HSE12s run on TlNaRb2F6 (Fm-3m) finished: calculated widest DOS gap near the Fermi level EF = 6.277 eV, calculated HOMO-LUMO energy gap ΔEHL = 6.277 eV
DFT (LDA) run on Mg4PdPtH8 (Cmmm) finished: average DOS within approximately ±0.4 eV of the Fermi level = 0.099 states/eV per atom
DFT-r2SCAN run on Zr2HfScN (P2/m) finished: average DOS within approximately ±0.4 eV of the Fermi level = 0.846 states/eV per atom
DFT-PBEsol run on samarium oxyfluoride (Pnma), (100) facet, slab thickness = 6.1 Å finished: calculated bandgap energy = 0.00 eV
r²SCAN+D3(BJ) run on SnTiNb2S8 (C2), sheet, 1 layer finished: energy of cleavage = 0.39 J/m2
DFT-PBEsol run on Bi3Sn2Cd2Sb (C2) finished: volume = 36.5 A^3/atom
HSEsol run on BeTl2GeTe4 (I-42m), (001) surface, 16.4 Å film finished: calculated Eg (direct) = 0.838 eV
DFT-HSE06 run on Ir21Al2Cd (Immm) finished: average DOS within approximately ±0.4 eV of the Fermi level = 0.575 states/eV per atom